DFT results

- oxygen vacancy (V_O) in the vicinity of the Si₄O₅N₂/Si(001) interface, 0.8 Å into the amorphous Si4O5N2 from interface 1, total charge 0, reaction: among the atoms of Si-Si + HF, a step that breaks F-H and forms Si-F and Si-H: hybrid DFT (HSE06) (remark: one path at one site in one model; a more direct path may be much lower; an end point may not be fully relaxed; may include a change elsewhere in the stack; more than one step, with one saddle converged; not checked against measurements) transition-state energy relative to the isolated neutral site and gas-phase HF 0.59 eV
- O-vacancy defect near the SiO₂/Si₀.₂₅Ge₀.₇₅(001) interface, Si₀.₂₅Ge₀.₇₅ strain-free, 0.1 Å into the Si0.25Ge0.75 from interface 1, total charge 0, reaction: Si-Si + HF → Si-F + H-Si: r²SCAN+rVV10 (remark: one path at one site in one model; an end point may not be fully relaxed; not checked against measurements) transition-state energy relative to the isolated neutral site and gas-phase HF 1.39 eV
- regular Al-O bond near the interface of amorphous Al₂O₃ on monolayer MoS₂, 2.1 Å into the amorphous Al2O3 from interface 1, total charge 0, reaction: among the atoms of Al-O + HF, a step that breaks Al-O, Al-O, Al-O and O-H and forms Al-O, Al-O and O-H: HISS (remark: one path at one site in one model; a more direct path may be much lower; may include a change elsewhere in the stack; not checked against measurements) transition-state energy relative to the isolated neutral site and gas-phase HF 0.63 eV